| crystal | symmetry | functional | energy at which direct absorption first reaches 1 per micrometre [eV] | calculated absorption threshold measured from the band-gap energy [eV] | energy at which direct absorption first reaches 10 per micrometre [eV] | α_dir(589 nm) [per μm] | η_max of an ideal 0.5 μm thick solar cell (direct transitions only) [%] |
|---|---|---|---|---|---|---|---|
| YVO3 | P21/c | r2SCAN+U shifted to the HSE06 gap | 3.00 | 0.20 | 3.08 | 0.00 | 4.0 |
| RbCeCdSe3 | Cmcm | r2SCAN+rVV10 shifted to the HSE06 gap | 3.71 | 0.71 | 4.78 | 0.00 | 1.1 |